DFT results

Compound, Symmetry, System, Functional, Remark, Result
"methylated amorphous SiO2 (a model of SiOCH), with 2.8 Si-CH3 and 1.4 OH per nm², carrying the product of O-H* + Ru(tmm)(CO)3 → O-Ru(CO)3(tmm·H)*", -, "reaction Ru(CO)3(tmm·H)* + H2 → Ru(CO)2(tmm·H)(H2)* + CO, 1.45 nm² cell", optB88-vdW//r2SCAN+rVV10, not checked against measurements; a lower path may exist; one patch of a glass that a learned potential made; the precursor's own reaction is doubtful; the slab may have a lower form, transition-state energy relative to the adsorbed state 1.56 eV; apparent activation energy relative to the separated reactants 1.47 eV
"amorphous mixed oxide of indium, gallium and zinc in the atomic proportions 5:1:6", -, "Zn atom (with a share of the trapped electrons; neighbours O at 1.96, 1.98 and 2.01 Å; nearest metal Zn at 2.39 Å; 6.14 Å from the defect) at interstitial H (charge -1; as a hydroxyl; nearest metals Zn at 2.3 Å, Zn at 2.4 Å, Zn at 2.8 Å, Zn at 2.8 Å and In at 2.8 Å)", HSE06 ΔSCF on r2SCAN geometries, "not checked against measurements; a learned potential made the glass; it may ionize in a larger cell; metals trap two of the electrons, and in HSE06 such forms are almost never as stable as charge +1; includes a lasting rearrangement of the glass; without the cell's charged background, about 0.2 eV higher per unit of positive charge", Zn 2p XPS binding energy shift vs. the mean over Zn atoms in the defect-free film 0.02 eV
"amorphous mixed oxide of indium, gallium and zinc in the atomic proportions 4:1:1", -, "O atom (neighbours Ga at 1.87 Å (which has 5 O), In at 2.08 Å (6 O), In at 2.14 Å (5 O); 2.56 Å from the defect) at an O vacancy (charge 0; the missing O was bonded to 3 In and 1 Zn; nearest metals In at 1.7 Å, In at 2.1 Å, Zn at 2.3 Å, In at 2.4 Å and Zn at 3.3 Å)", r2SCAN with half a core hole, such values missed their lab check; a learned potential made the glass; it may ionize in a larger cell, oxygen K-edge absorption threshold shift ΔE relative to the same atom in the absence of the defect -0.24 eV; shift in the center of gravity of the O K-edge absorption relative to the same atom without the defect -0.02 eV
"hydroxylated ZrO₂(-111) in the monoclinic phase, with 4.5 bridging OH/nm²", -, "tetrakis(dimethylamido)hafnium adsorbed on a full inhibitor layer of acetylacetone (enol) (bound by Hacac + OH* → C5H7O2* + H2O; 3.0 per nm²), 1.33 nm² cell", ωB97M-V//r2SCAN+rVV10, not checked against measurements, non-dissociative adsorption energy (negative if bound) -0.69 eV
an isolated pair of neutral Cl and Cs atoms, -, "lowest electronic state found, classical scattering by the repulsive part of the potential, Cl striking Cs at rest, by laboratory energy", scalar-relativistic r2SCAN, not checked against measurements, nuclear stopping cross-section Sn(E) at E = 127 eV 209 eV Å²; nuclear stopping cross-section Sn(E) at E = 380 eV 368 eV Å²; nuclear stopping cross-section Sn(E) at E = 1267 eV 595 eV Å²; nuclear stopping cross-section Sn(E) at E = 3800 eV 858 eV Å²
B2 ruthenium monoaluminide, #221, Li on the Al site, r²SCAN, not checked against measurements, "elastic dipole P, with Pij = P δij (positive for expansion of the host) -2.0 eV"
NiCl₂ + H → NiCl + HCl reaction with all species adsorbed on Ni/Si-terminated NiSi(111), -, -, harmonic transition-state theory on rev-vdW-DF2, "this method missed its lab check on barriers; the saddle is only one stage's, and another may be higher; DFT didn't follow the whole path", log10 of the reverse reaction rate per site in s⁻¹ at unit coverages and 300 °C 12.2
a 4-layer stack of H-MoTe2 in AbA CaC AbA BaB stacking, -, "sites lettered from the bottom, anions in capitals", r2SCAN+rVV10, not checked against measurements, interlayer adhesion energy per interface 21.95 meV Å⁻²; electrostatic potential difference (vacuum above minus vacuum below) -0.9 mV; out-of-plane dipole moment per unit area P_2D (positive upward) -0.008 pC/m